Calculated properties

compound & space group & system & method & electronic permittivity \\
\hline
Ba1 La2 O5 Zn1 & I4/mcm, #140 & r2SCAN+rVV10 optimized structure & r2SCAN meta-GGA & 4.47 \\
potassium vanadium trioxide & Pbcm, #57 & - & PBE+D3 & 3.31 \\